First-principles data

Calculations on RbMgInCl6 (space group P312, no. 149) with PET-OMAD-S (machine-learned potential) yield a formation energy of -1.63 eV atom⁻¹.